Computed values

formula & symmetry & case & theory & remark & result \\
\hline
Pt₃Rh & Pm3̄m & at the lattice parameters of Mn₃Rh & DFT (PBEsol) & - & DOS within ~0.2 eV of E_F 1.135 states/eV per atom; average Fermi velocity 5.393 10⁵ m/s \\
cubic BaFeO₃ & Pm3̄m & - & r2SCAN meta-GGA & - & DOS within ~0.2 eV of E_F 0.120 states/eV per atom; spin polarisation in the vicinity of the Fermi level 80.95 %; maximum site-projected spin moment 3.404 μ_B \\
Pd₃Zn₂Al & Cmmm & at the lattice parameters of Cu₃Zn₂Al & SOGGA & - & DOS within ~0.2 eV of E_F 0.376 states/eV per atom \\
Pt₄Cu & I4/mmm & - & AM05 & - & DOS within ~0.2 eV of E_F 1.518 states/eV per atom \\
Ta₂V₂WMo & P4mm & - & vdW-DF3-opt2 & - & DOS within ~0.2 eV of E_F 1.060 states/eV per atom \\
La6As3P & Cm & - & r2SCAN+SOC & - & DOS within ~0.2 eV of E_F 0.734 states/eV per atom \\
SrCo₂As₂ & I4/mmm & - & r2SCAN meta-GGA & - & DOS within ~0.2 eV of E_F 0.516 states/eV per atom; spin polarisation in the vicinity of the Fermi level 21.30 %; maximum site-projected spin moment 0.749 μ_B \\
BaRh₂As₂ & I4/mmm & at the lattice parameters of BaRh₂P₂ & r2SCAN+D3(BJ)+SOC & - & DOS within ~0.2 eV of E_F 0.496 states/eV per atom \\
W3TiN4 & Pm & - & AM05 & - & DOS within ~0.2 eV of E_F 0.209 states/eV per atom \\
Ti₂NbNi & P4/mmm & - & HSE06 hybrid DFT & - & DOS within ~0.2 eV of E_F 0.855 states/eV per atom; average Fermi velocity 3.858 10⁵ m/s \\
NiAg3 & Pmmm & - & HSE06 hybrid DFT & - & DOS within ~0.2 eV of E_F 0.278 states/eV per atom; average Fermi velocity 8.193 10⁵ m/s; G_Hill 25.90 GPa; Hill-averaged Young's modulus 71.86 GPa; Poisson's ratio from the Hill-averaged bulk and shear moduli 0.387; longitudinal wave velocity of the polycrystalline aggregate 3.746 km s⁻¹ \\
SrYAl₂ & Amm2 & at the lattice parameters of SrCaAl₂ & DFT-LDA & - & DOS within ~0.2 eV of E_F 0.705 states/eV per atom; average Fermi velocity 3.132 10⁵ m/s \\
In₂AlGaN₃As & Cm & - & TPSS & - & DOS within ~0.2 eV of E_F 0.116 states/eV per atom \\
SrPdCd₄ & P6̄m2 & - & SCAN+rVV10 & - & DOS within ~0.2 eV of E_F 0.492 states/eV per atom \\
CuGeTe & Pmn2₁ & at the lattice parameters of PdGeTe & HISS+SOC & - & DOS within ~0.2 eV of E_F 0.371 states/eV per atom \\
Mn₂CuGe & P4/mmm & - & HSE06 hybrid DFT & doubtful: it relaxed to a cell whose proportions differ from the given one's by over 8% & DOS within ~0.2 eV of E_F 0.208 states/eV per atom; spin polarisation in the vicinity of the Fermi level 16.83 %; maximum site-projected spin moment 4.345 μ_B \\